Computed values

## TlBa2PuO6 [C2/m]
r2SCAN+U results
magnetic moment: 0.00 μB per atom

## K3Pu3VS8 [R-3m]
hybrid DFT (HSE06) results
calculated energy gap for one spin direction: 3.40 eV

## RaMgBiH [P3m1]
r2SCAN+rVV10 results
absolute value of the nuclear quadrupole coupling constant of hydrogen: 0.018 MHz
highest H NQR frequency: 0.014 MHz

## C17H13AgClN3O4S [P-1]
r2SCAN with spin–orbit coupling results
spin splitting of the valence band: 0.00 meV
valence-band linear Rashba/Dresselhaus spin-splitting coefficient: 0.00 eV Å
conduction-band spin splitting: 0.00 meV
spin-splitting coefficient α_CB: 0.00 eV Å